LDA on r²SCAN+rVV10 geometries gives an isolated slab with 8 metal-atom layers built from bulk P21/c HfO₂ in the (1̄01) orientation (adsorbate density 1 H₂O/35 Å² on each face) (remark: the same calculation in r2SCAN+rVV10 missed its lab check) a surface energy (mean of both faces, relative to the crystal and free H2O at 0 K) of 0.79 J/m2 and an energy change from the bare film (per H2O taken up, negative if favorable) of -2.005 eV. r²SCAN+rVV10//rev-vdW-DF2 predicts that NH₂* on Al/Co-terminated CoAl(110) (surface cell area 0.91 nm²) (remark: not checked against measurements; the energy of spin polarization is rev-vdW-DF2's; the slab's lower magnetic state isn't used) has a mean formation energy per adsorbate (9.9 per nm², against NH3(g) and H2(g)) of -0.51 eV and a mean formation energy per adsorbate (11.0 per nm², against NH3(g) and H2(g)) of -0.38 eV.